Computed values

## amorphous SiO2 surface at a coverage of 4.1 OH per nm², intact adsorbed GaEt3, adsorption density 0.69 nm⁻²
r2SCAN on r2SCAN+rVV10 geometries results
remark: one small patch, and a learned potential made the glass; the surface is metastable, as it has a lower form
vacuum level (VL) shift due to the adsorbate, referenced to the adsorbate-free surface: 0.40 eV

## bare α-Al2O3(0001), reacted SiF2 (split into Si (on O) and 2 × F (on Al)), coverage 0.73 per nm²
r2SCAN on r2SCAN+rVV10 geometries results
remark: other products may be lower
vacuum level (VL) shift due to the adsorbate, referenced to the adsorbate-free surface: 1.50 eV

## OH/H-terminated Si(100)-(2×1) (one of each per dimer, all OH on the same side of the dimer row), intact adsorbed AlCl3, adsorption density 0.85 nm⁻²
r2SCAN on r2SCAN+rVV10 geometries results
vacuum level (VL) shift due to the adsorbate, referenced to the adsorbate-free surface: 0.95 eV

## clean monoclinic HfO2(-111) surface, intact adsorbed iPrOH, adsorption density 0.76 nm⁻²
r2SCAN on r2SCAN+rVV10 geometries results
vacuum level (VL) shift due to the adsorbate, referenced to the adsorbate-free surface: -0.54 eV